B1-phase AlN with Zn occupying 25% and Zr occupying 25% of cation sites, zero stress, one Al24Zn12Zr12N48 special quasirandom structure (SQS) by HSE06 on r2SCAN+rVV10 geometries (remark: not checked against measurements) => ΔE_VBM with respect to the wurtzite phase (aligned at anion sites) -0.02 eV, conduction band edge position relative to the wurtzite conduction band edge, aligned at the anions -0.36 eV
zinc blende AlN with Ca on 4.17% of the cation sites and O on 4.17% of the anion sites, stress-free, one quasi-random Al46Ca2N46O2 cell by HSE06 on r2SCAN+rVV10 geometries (remark: not checked against measurements) => ΔE_VBM with respect to the wurtzite phase (aligned at anion sites) 0.16 eV, conduction band edge position relative to the wurtzite conduction band edge, aligned at the anions -0.95 eV
B-substituted Ga0.75Sc0.25N in the rocksalt structure (B cation-site fraction 8.33%), zero stress, one Ga32Sc12B4N48 special quasirandom structure (SQS) by HSE06 on r2SCAN+rVV10 geometries (remark: not checked against measurements) => ΔE_VBM with respect to the wurtzite phase (aligned at anion sites) -0.22 eV, conduction band edge position relative to the wurtzite conduction band edge, aligned at the anions -0.04 eV
(Ti, C)-codoped zb-Al0.67Sc0.33N (Ti on 2.08% of cation sites, C on 2.08% of anion sites), zero stress, one Al31Sc16TiCN47 special quasirandom structure (SQS) by HSE06 on r2SCAN+rVV10 geometries (remark: not checked against measurements) => ΔE_VBM with respect to the wurtzite phase (aligned at anion sites) -0.07 eV, conduction band edge position relative to the wurtzite conduction band edge, aligned at the anions -0.62 eV
layered hexagonal (held flat) AlN with Ca on 12.5% of the cation sites and Si on 12.5% of the cation sites, stress-free, one quasi-random Al36Ca6Si6N48 cell by HSE06 on r2SCAN+rVV10 geometries (remark: not checked against measurements) => ΔE_VBM with respect to the wurtzite phase (aligned at anion sites) 0.37 eV, conduction band edge position relative to the wurtzite conduction band edge, aligned at the anions 0.20 eV
zinc blende AlN co-doped with 16.7% Ca and 16.7% Zr on the cation sites, zero stress, one Al32Ca8Zr8N48 special quasirandom structure (SQS) by HSE06 on r2SCAN+rVV10 geometries (remark: not checked against measurements) => ΔE_VBM with respect to the wurtzite phase (aligned at anion sites) -0.28 eV, conduction band edge position relative to the wurtzite conduction band edge, aligned at the anions -0.14 eV
Sc-substituted GaN in the zinc blende structure, with a Sc cation site fraction of 33.3%, zero stress, one Ga32Sc16N48 special quasirandom structure (SQS) by HSE06 on r2SCAN+rVV10 geometries (remark: not checked against measurements) => ΔE_VBM with respect to the wurtzite phase (aligned at anion sites) -0.12 eV, conduction band edge position relative to the wurtzite conduction band edge, aligned at the anions -0.13 eV
Sc-substituted GaN in the rocksalt structure (Sc cation-site fraction 16.7%), zero stress, one Ga40Sc8N48 special quasirandom structure (SQS) by HSE06 on r2SCAN+rVV10 geometries (remark: not checked against measurements) => ΔE_VBM with respect to the wurtzite phase (aligned at anion sites) 0.50 eV, conduction band edge position relative to the wurtzite conduction band edge, aligned at the anions -0.60 eV